Simulation summary

1. gas-phase reaction WF6 + NH3 → WF5(NH2) + HF: transition-state theory on PBE0-D3(BJ) (remark: not checked against measurements; the barrier from the reactants' complex may be much higher) common logarithm of the pseudo-unimolecular rate constant in s⁻¹ at 200 °C with the co-reactant at 100 Pa -6.7, common logarithm of the pseudo-unimolecular rate constant in s⁻¹ at 300 °C with the co-reactant at 100 Pa -5.0, common logarithm of the pseudo-unimolecular rate constant in s⁻¹ at 400 °C with the co-reactant at 100 Pa -3.8
2. CsCl-type MgPd in Pm-3m, r2SCAN structure: r²SCAN with spin–orbit coupling (remark: the lattice has imaginary phonons at 295 K in one or more functionals) ballistic conductance per unit area across the (001) plane 0.859 ×10¹⁵ S/m², ballistic conductance per unit area across the (110) plane 0.904 ×10¹⁵ S/m², ballistic conductance per unit area across the (111) plane 0.981 ×10¹⁵ S/m²
3. sapphire (Al2O3), C–F defect pair (C(Al)–F(O)), charge +2, atom: C with 3 O at 1.30 to 1.31 Å, part of the defect: PBEsol ΔSCF on r²SCAN geometries (remark: such values missed their lab check; less sure, as charge may have moved towards the hole) ΔE_B(C 1s) relative to C_Al (q = +1) 0.36 eV
4. Pca2₁ ZrO2, (001) film at +2% biaxial strain, uniform polarization reversal with oxygen crossing the cation planes, through Pbcm: RPA@r²SCAN on r²SCAN+rVV10 geometries (remark: not checked against measurements) energy barrier for polarization reversal 146.0 meV per formula unit
5. (111) surface of L1_2 Al3Zr with one N adatom per cell, 116 Å² surface cell: r²SCAN + Boltzmann transport (remark: this method missed its lab check on pure metals; a wider cell would probably scatter more) 1 − p, with p the Fuchs specularity parameter (0 for specular reflection) 0.587, Δρ·d per surface, thick-film limit 10.31 μΩ cm nm, per-defect diffuse scattering cross section 11.0 Å², resistivity-thickness product increment from surface defects, per unit areal density (1 nm⁻²), referenced to the clean surface 1.93 μΩ cm nm
6. the gas-phase dissociative ionization e⁻ + SnMe2I → SnMeI + CH3⁺ + 2 e⁻: r²SCAN-D4//ωB97X-D3(BJ) (remark: not checked against measurements) E_th (thermochemical, 0 K) 11.49 eV
7. bare W(110), surface W atom (bonded to 10 W, and to Si of the adsorbate; 0.1 Å above the adsorbate-free surface's top heavy atom) beside reacted SiH2Cl2 (split into SiH2 (on W) and 2 × Cl (on W)), coverage 0.88 per nm²: r²SCAN+rVV10 (remark: other products may be lower) smallest bonded W–W distance 2.72 Å, length of the longest tungsten–tungsten bond 3.21 Å, W–Si(ads) bond length 2.67 Å
8. one Ti atom on free-standing monolayer h-BN with a single N vacancy: r²SCAN+rVV10 (remark: not checked against measurements; a trap on the path costs more to leave) E_b(top→bottom) through the sheet, referenced to the landing site 1.81 eV, through-sheet diffusion barrier from below, starting at the landing site 1.81 eV
9. clean monoclinic HfO2(-111) slab, surface Hf atom (bonded to 6 O, and to N of the adsorbate; 1.2 Å below the adsorbate-free surface's top heavy atom) beside reacted SiH2(NHtBu)2 (split into C4H12NSi (on Hf and O) and C4H10N (on Hf)), coverage 0.76 per nm²: PBEsol ΔSCF on r²SCAN+rVV10 geometries (remark: its lab check passed, but had no case like this; its calibration, in a metal, may not carry over; other products may be lower; less sure for a transition metal in a compound) Hf 4f7/2 BE (vs. E_vac of the adsorbate-free surface, one-point calibration to experiment) 20.81 eV
10. reaction Rh(EtCp)(cod)* → Rh(cyclo[C(CHCH3)CHCHCHCH])(cod)* + H* on Rh(111), cod: 1,5-cyclooctadiene: rev-vdW-DF2 (remark: this method puts whole depositions too far uphill) reaction energy with each species adsorbed separately -1.87 eV
11. diamond cubic Si in Fd-3m, In on Si's site next to a vacancy of Si, net spin 0 μB at charge +1 and 1 μB at charge 0: hybrid DFT (HSE06) (remark: it has rearranged away from the named sites) generalized coordinate change ΔQ, charge states +1/0 0.71 amu^½ Å, ΔR_max between charge states +1 and 0 0.03 Å
12. LaAlSi2 in P-3m1, r2SCAN structure: r²SCAN with spin–orbit coupling + Boltzmann transport with a constant relaxation time (remark: the same calculation in r2SCAN missed its lab check on Hall coefficients for a constant mean free path; so anisotropic that a polycrystal's value can lie far from the mean) normal Hall coefficient at 295 K (low field along a, negative for n-type conduction) -1.20 ×10⁻¹⁰ m³/C, ordinary Hall resistivity per unit field ρ_H/B at 295 K for weak B along c (negative for electron-like conduction) -5.86 ×10⁻¹⁰ m³/C, directional mean of the ordinary Hall coefficient for ω_cτ ≪ 1 at 295 K (R_H < 0 for electrons) -2.75 ×10⁻¹⁰ m³/C
13. amorphous SiO2 with 4.1 Si-CH3 per nm², band of the symmetric C-H stretch of CH3 bonded to Si (6 modes per cell), 1.5 nm² cell: rev-vdW-DF2 (remark: not checked against measurements; one small patch, and a learned potential made the glass) infrared intensity I_⊥ (per cell, field perpendicular to the surface plane) 6.7 km/mol
14. Cu adatom on free-standing 1H-MoSe2 monolayer with a Mo monovacancy: RPBE on r²SCAN+rVV10 geometries (remark: the same calculation in r2SCAN+rVV10 missed its lab check) adsorption energy at the most stable site, relative to the isolated atom (positive = bound) 3.91 eV, saddle-point energy for permeation relative to the free atom -3.81 eV, relative energy of the deepest site (zero: adatom on pristine sheet) -3.24 eV, energy of the penetration transition state referenced to the adatom on the pristine sheet -3.14 eV
15. superlattice of alternating rutile TiO2 and SiO2 layers in the (110) orientation, 3 and 1 cation planes in turn, stress-free, space group Pmma, the ideal rutile cell's axes a ≤ b, single domain at 0 K and fixed strain: DFT (PBEsol) (remark: the same calculation in r2SCAN+rVV10 missed its lab check; functionals give different space groups; undoped rutile TiO2 comes out much too soft) cross-plane relative permittivity ε_r between applied fields of ±1 MV/cm 46.9, dielectric polarisation induced along the layer normal by a 1 MV cm⁻¹ field 4.07 μC/cm², stored energy density U at 1 MV/cm along the stacking direction 2.02 J/cm³
16. adsorbed TiI3 on N/Ti-terminated TiN(100): detailed balance with unit sticking on optB88-vdW//rev-vdW-DF2 (remark: the same calculation in rev-vdW-DF2 missed its lab check on binding energies) log10 of the desorption rate constant in s⁻¹ at 200 °C -19.7, log10 of the desorption rate constant in s⁻¹ at 300 °C -13.1, log10 of the desorption rate constant in s⁻¹ at 400 °C -8.6